Crystal, Space group, Method, Result
Mn₃Fe₈Si₅, Pm-3m, r²SCAN, distance between the nearest iron and silicon atoms 2.36 Å; distance between the nearest manganese and iron atoms 2.41 Å
Nb₂CoPd, P4/mmm, r²SCAN, distance between the nearest niobium and cobalt atoms 2.66 Å; shortest Pd–Pd distance 2.81 Å
LiBiCdF6, P-31c, r²SCAN, E_above_hull 58 meV atom⁻¹; atomization energy per atom 3.77 eV/atom; ρ_calc 5.78 g/cm3; formation energy per atom including spin-orbit coupling -2.572 eV/atom
Mn2VSe4, C2/m, r²SCAN, stiffness coefficient c44 18.9 GPa; stiffness coefficient c55 32.8 GPa; stiffness coefficient c66 35.4 GPa; stiffness coefficient c15 -1.0 GPa; stiffness coefficient c25 -0.7 GPa; stiffness coefficient c35 5.9 GPa
MnAu₇, Fm-3m, r²SCAN, bulk modulus K 144 GPa
Pd7Ge, Fm-3m, r²SCAN, average volume per atom 14.8 Å³ per atom
SrAc2PtO6, P21/c, r²SCAN, EFG V_zz (Sr) -1.93 ×10²¹ V/m²; η_Q(Sr) 0.76; magnitude of the Sr quadrupole coupling constant 14.2 MHz; frequency of the uppermost Sr NQR line 2.25 MHz; EFG V_zz (Ac) -27.3 ×10²¹ V/m²; η_Q(Ac) 0.28
Na₂CoCl₄, Pnma, r2SCAN+U, G-modulus 8.4 GPa; E-modulus 22.0 GPa; ν 0.31; ρ_calc 2.33 g/cm3; incompressibility K 18.8 GPa; universal anisotropy index A^U 0.28